Simulation summary

With revPBE, we obtain for Ag2ScAlO4 [P-3m1] a cell volume per atom of 13.1 Å³/atom. With MACE-MPA-0 (machine-learned potential), we obtain for monoclinic SrCuOS [No. 6] (-2% uniaxial deformation along [100]) a cell volume per atom of 17.9 Å³/atom.